First-principles data

Ag2Ga3Al6 intermetallic (space group R-3m, no. 166), Cd_Ga (site 1 of 2), sublattice concentration 1/12 by SG4 -> density of states N(E) averaged over approximately EF ± 0.4 eV 0.351 states/eV per atom
PtNi2Cu3 intermetallic (space group P3m1, no. 156) by r2SCAN (remark: doubtful) -> single-crystal elastic constant C44 64.28 GPa, VRH Poisson's ratio 0.313, polycrystalline longitudinal elastic wave velocity vl 5.047 km/s, transverse elastic wave velocity in the polycrystal 2.632 km/s, θD from the mean sound velocity 382.4 K